Formula  Space group  System  Functional  Relative total energy ΔE of the half-Heusler structure [meV/atom]
LiAlSi  P4/nmm  type: half-Heusler  PBEsol  -65